## AgGaTe2 (silver gallium telluride) (space group I-42d, No. 122)
r²SCAN results
electron band mass: 0.08 m_e

## BN (space group F-43m)
RPBE results
electron band mass: 0.38 m_e

## Na2CdF2Cl2 (space group P4/mmm, No. 123)
r2SCAN+D3(BJ) results
electron band mass: 0.50 m_e

## In2O3 (indium oxide) (space group C2/m, No. 12), -2% biaxial strain in the (100) plane
r2SCAN+D4 results
electron band mass: 0.19 m_e
experiment: unstrained In2O3 (Ia-3): electron mass 0.3 m_e (crystalline)

## ordered Cd0.5Zn0.5SiO3 (space group R3, No. 146), +4.5% biaxial strain in the (0001) plane, other dimensions held
PBE+D3(BJ) results
electron band mass: 0.27 m_e

## CuSO3 (space group P2_1/m, No. 11)
PBE+D3(BJ) results
electron band mass: 0.54 m_e

## rhombohedral perovskite lanthanum aluminate
DFT-LDA results
electron band mass: 0.72 m_e

## Tl3AsS3 (space group R3m, No. 160)
GGA-PBEsol results
electron band mass: 0.31 m_e

## ordered Ba0.5Sr0.5ZrO3 (space group I-42m, No. 121)
GGA-PBEsol results
electron band mass: 0.70 m_e

## ZrSiN2O (space group Cc, No. 9), on the lattice of GeSiN2O
GGA-PBE results
electron band mass: 1.62 m_e

## orthorhombic bismuth selenide
RPBE results
electron band mass: 0.28 m_e
experiment: Bi2Se3 (trigonal, R-3m): electron mass 0.15 m_e (density-of-states)

## InTaC2 (space group P6_3mc, No. 186)
GGA-PBEsol results
electron band mass: 0.53 m_e

## tetragonal LiH2N, +1.5% shear strain between [001] and [110]
GGA-PBEsol results
electron band mass: 0.55 m_e

## HfZrSnS6 (space group P3m1)
PBE+D3(BJ) results
electron band mass: 0.54 m_e

## CdAlGaS4 (space group I-4, No. 82), -3% biaxial strain in the (110) plane, other dimensions held
mBJ results
electron band mass: 0.33 m_e

## Au3Cu5O4 (space group C2)
mBJ results
electron band mass: 1.11 m_e

## MgCdTe2 (space group P3m1), -0.75% biaxial strain in the (0001) plane
PBE+SOC results
electron band mass: 0.12 m_e

## Pb2HfSnO6 (space group Fm-3m), at 4.5 GPa
r²SCAN results
electron band mass: 0.29 m_e

## ordered Ga0.8Al0.2N (space group R3m, No. 160)
GGA-PBEsol results
electron band mass: 0.19 m_e

## YSi2TaO8 (space group I-4m2, No. 119)
GGA-PBE results
electron band mass: 1.89 m_e

## Al3PAs2 (space group P3m1, No. 156), +1% biaxial strain in the (11-20) plane
GGA-PBEsol results
remark: doubtful
electron band mass: 0.32 m_e

## La3Y3TaNbO14 (space group P1), -1.6% biaxial strain in the (001) plane
SCAN results
remark: doubtful
electron band mass: 1.90 m_e

## rhombohedral FeF3 (space group R-3c)
GGA-PBEsol results
remark: doubtful
electron band mass: 5.03 m_e

## NaF (space group Pm-3m)
r²SCAN results
electron band mass: 0.54 m_e

## wurtz-stannite MgCu2SiSe4, -4.5% uniaxial strain along [100]
GGA-PBEsol results
electron band mass: 0.12 m_e

## InGa3Al2As6 (space group C2, No. 5)
GGA-PBE results
electron band mass: 0.04 m_e

## Ga5AlN6 (space group R3, No. 146), -2.4% biaxial strain in the (0001) plane, other dimensions held
DFT-LDA results
electron band mass: 0.22 m_e

## LaYLu2O6 (space group R32, No. 155)
GGA-PBE results
electron band mass: 0.53 m_e

## PbGeSSe (space group Pmc21), -1.5% biaxial strain in the (010) plane, other dimensions held
PW91 results
remark: doubtful
electron band mass: 0.21 m_e

## ordered Ge0.5Sn0.5O (space group Cmc2_1, No. 36)
DFT-LDA results
electron band mass: 0.43 m_e

## In2GaAlO6 (space group P-6m2)
MS2 results
electron band mass: 0.22 m_e

## Sr2BiTaO6 (space group R-3)
LAK results
remark: doubtful
electron band mass: 0.84 m_e